Calculated properties

rSCAN run on L12 FeNi3 (No. 221) (remark: doubtful: it includes the strain energy of another functional's geometry) finished: energy of mixing from Fe and Ni in the Fm-3m structure = -224.2 meV/atom